{"compound": "Zr2ON2", "space_group": "P1", "method": "hybrid DFT (HSE06)", "calculated band gap [eV]": 2.76}
{"compound": "C24H26Cl2CoN4O16", "space_group": "P-1", "method": "r2SCAN+rVV10", "elastic constant (C11) [GPa]": 25.7, "elastic constant (C12) [GPa]": 18.1, "elastic constant (C13) [GPa]": 8.7, "elastic constant (C22) [GPa]": 28.8, "elastic constant (C23) [GPa]": 13.9, "elastic constant (C33) [GPa]": 22.2}
{"compound": "La4Ge2As", "space_group": "I-42d", "method": "DFT (r2SCAN)", "volume [Å³/atom]": 29.1}
{"compound": "Y2Pd4Au3", "space_group": "C2/m", "method": "DFT (r2SCAN)", "mean Bader charge (Y) [e]": 1.81, "mean Bader charge (Pd) [e]": -0.46, "mean Bader charge (Au) [e]": -0.59}
{"compound": "Na3Np3PuS8", "space_group": "R-3m", "method": "DFT (r2SCAN)", "formation energy [eV/atom]": -1.91}
{"compound": "Ba2Ag2TeSe2", "space_group": "C2/m", "method": "r2SCAN+rVV10", "bulk modulus [GPa]": 40}
{"compound": "KMn2SnBr8", "space_group": "P-3", "method": "hybrid DFT (HSE06)", "calculated band gap [eV]": 0.59}
{"compound": "BaLaBi2S6", "space_group": "P2_1/c", "method": "r2SCAN+rVV10", "elastic constant (C46) [GPa]": 1.3}
{"compound": "Ba5P2O2", "space_group": "Fmmm", "method": "r2SCAN+rVV10", "volume [Å³/atom]": 30.9}
{"compound": "CrV3Sb2(PO4)6", "space_group": "P1", "method": "r2SCAN+U", "energy above hull [meV/atom]": 54, "density [g/cm³]": 3.61, "formation energy with spin-orbit coupling [eV/atom]": -2.349}
{"compound": "CsRb2MgCl5", "space_group": "Immm", "method": "r2SCAN+rVV10", "energy above hull [meV/atom]": 9, "cohesive energy [eV/atom]": 3.51, "density [g/cm³]": 3.02}
{"compound": "Ta2Sn", "space_group": "I4/mmm", "method": "DFT (r2SCAN)", "remark": "metallic, and in good metals electrons carry most of the heat", "electronic thermal conductivity by Wiedemann Franz at 300 K [W/(m K)]": 38, "bulk over shear modulus": 1.93, "longitudinal sound speed [km/s]": 4.63, "transverse sound speed [km/s]": 2.56, "mean sound speed [km/s]": 2.85, "Debye temperature [K]": 318, "minimum lattice thermal conductivity [W/(m K)]": 0.76}
{"compound": "Cs3KMg2I8", "space_group": "P-3m1", "method": "r2SCAN+rVV10", "mean Bader basin volume (Cs) [Å³]": 45.0, "mean Bader basin volume (K) [Å³]": 20.4, "mean Bader basin volume (Mg) [Å³]": 7.0, "mean Bader basin volume (I) [Å³]": 62.4}
{"compound": "Ba3LaPt2O9", "space_group": "C2/c", "method": "DFT (r2SCAN)", "states at the Fermi level per eV per atom of its element (Ba 5d)": 0.068, "states at the Fermi level per eV per atom of its element (La 5d)": 0.039, "states at the Fermi level per eV per atom of its element (La 4f)": 0.035, "states at the Fermi level per eV per atom of its element (Pt 5d)": 1.22, "states at the Fermi level per eV per atom of its element (O 2p)": 0.35}
{"compound": "C22H12N2", "space_group": "P2_1/c", "method": "hybrid DFT (HSE06)", "calculated least direct gap [eV]": 2.65, "calculated band gap with spin-orbit coupling [eV]": 2.37}
{"compound": "GdAg2Si2", "space_group": "I4/mmm", "method": "DFT (r2SCAN)", "net magnetic moment [μB/atom]": 0.00}
{"compound": "HfZr3Rh2", "space_group": "P4mm", "method": "DFT (r2SCAN)", "absorption of a small sphere in water (400 to 700 nm) [μm²/μm³]": 13, "absorption of a small sphere in water (700 to 1350 nm) [μm²/μm³]": 4.8}
{"compound": "C7H15NO4", "space_group": "P2_1", "method": "r2SCAN+rVV10", "electron density of states mass [m_e]": 20, "effective density of conduction states at 300 K [per cm³]": 2.2e+21, "distance to the next conduction band [eV]": 0.00, "hole mass [m_e]": 49, "hole density of states mass [m_e]": 24, "effective density of valence states at 300 K [per cm³]": 2.9e+21}
{"compound": "BaNiAs2", "space_group": "Fmm2", "method": "DFT (r2SCAN)", "states at the Fermi level [per eV per atom]": 0.50}
{"compound": "Mg3Pt5", "space_group": "Pbam", "method": "DFT (r2SCAN)", "mean Bader basin volume (Mg) [Å³]": 5.1, "mean Bader basin volume (Pt) [Å³]": 21.5}
{"compound": "CaAu4As", "space_group": "F-43m", "method": "DFT (r2SCAN)", "volume [Å³/atom]": 20.1}
{"compound": "ErPt2Si", "space_group": "Pnma", "method": "DFT (r2SCAN)", "absorption of a small sphere in water (400 to 700 nm) [μm²/μm³]": 14, "absorption of a small sphere in water (700 to 1350 nm) [μm²/μm³]": 5.3}
{"compound": "NaCeMnS3", "space_group": "Pnma", "method": "DFT (r2SCAN)", "energy above hull [meV/atom]": 34, "cohesive energy [eV/atom]": 4.59, "density [g/cm³]": 3.81}
{"compound": "KCd2Zn2As2P", "space_group": "R-3m", "method": "hybrid DFT (HSE06)", "calculated least direct gap [eV]": 0.91, "calculated band gap with spin-orbit coupling [eV]": 0.85}
{"compound": "GeNb2Se6", "space_group": "C2/m", "method": "r2SCAN+rVV10", "nearest neighbours (Nb–Se) [Å]": 2.60, "nearest neighbours (Ge–Se) [Å]": 2.66}
{"compound": "C12H34Gd2N2O26P4", "space_group": "P-1", "method": "r2SCAN+rVV10", "mean Bader basin volume (N) [Å³]": 8.6, "mean Bader basin volume (H) [Å³]": 3.6, "mean Bader basin volume (Gd) [Å³]": 13.9, "mean Bader basin volume (C) [Å³]": 7.5, "mean Bader basin volume (P) [Å³]": 3.4, "mean Bader basin volume (O) [Å³]": 17.3}
{"compound": "BaPdCl6", "space_group": "C2/c", "method": "r2SCAN+rVV10", "field gradient Vzz (Ba) [×10²¹ V/m²]": -2.85, "field gradient's asymmetry (Ba)": 0.10, "quadrupole coupling size (Ba) [MHz]": 16.3, "highest NQR line (Ba) [MHz]": 8.16}
{"compound": "CmNi2Pt3", "space_group": "P6/mmm", "method": "DFT (r2SCAN)", "interband ε2 (3 eV)": 15, "interband ε2 (5 eV)": 6.2}
{"compound": "Ni2SeS", "space_group": "Cmm2", "method": "DFT (r2SCAN)", "resistivity times mean free path along worst axis [×10⁻¹⁶ Ω m²]": 13.2}
{"compound": "SrV3O9", "space_group": "C2221", "method": "DFT (r2SCAN)", "electrons per atom (filled shells, V 3d)": 2.9, "band centre from the valence band top (filled shells, V 3d) [eV]": -2.95, "electrons per atom (filled shells, O 2p)": 4.7, "band centre from the valence band top (filled shells, O 2p) [eV]": -1.93}
{"compound": "Co2Sc3B2N3", "space_group": "I4/mmm", "method": "DFT (r2SCAN)", "volume [Å³/atom]": 10.2}
{"compound": "ScVAl", "space_group": "Imma", "method": "DFT (r2SCAN)", "mean spins with what they induce (V) [μB]": 2.64}